DFT results

hybrid DFT (HSE06) run on Sc4ZrRh5 (space group P4/mmm), (110) surface, 6.8 Å film (remark: doubtful: it includes the strain energy of another functional's geometry) finished: surface energy = 1.75 J/m²